Calculated properties

At the PBEsol on HSE06 geometries level, Os on Zr's site in monoclinic ZrO2 [P21/c] (charge 0, spin 1, about C1 symmetry, nucleus: Zr with 7 O at 2.06 to 2.33 Å, 3.36 Å from the atom with the most spin) (remark: hardly checked against measurements for such a metal; the isotropic part is numerically unsure by about 3 MHz; the isotropic part lacks core polarization) shows a ⁹¹Zr Fermi contact term A<sub>iso</sub> of -10.0 MHz.
At the HSE06 level, the Sr<sub>Hf</sub>-N<sub>O</sub> complex in ordered Hf<sub>0.5</sub>Zr<sub>0.5</sub>O<sub>2</sub> [Pc, No. 7] (polar orthorhombic phase, Hf and Zr in alternate (001) planes, charge +2, spin 1/2, on the O site with 2 Hf and 1 Zr at a mean 2.11 Å, about C1 symmetry, nucleus: Zr with 6 O at 1.99 to 2.48 Å and 1 N at 2.23 Å, 2.23 Å from the atom with the most spin) (remark: the isotropic part is numerically unsure by about 3 MHz; the isotropic part lacks core polarization) shows a ⁹¹Zr Fermi contact term A<sub>iso</sub> of -18.3 MHz.